Simulation summary

With optB88-vdW//rev-vdW-DF2, we obtain for CH2CCHC on Ir(100) (remark: the same calculation in rev-vdW-DF2 missed its lab check) a formation energy (against CH4(g) and H2(g)) of 3.64 eV.